Simulation summary

1. indium arsenide (110) with a Bi2Se3O10(11-1) overlayer: r2SCAN+rVV10 interfacial work of separation 0.44 J/m^2, shortest nearest-neighbor distance across the interface 1.77 angstrom, interface dipole Δ 0.62 eV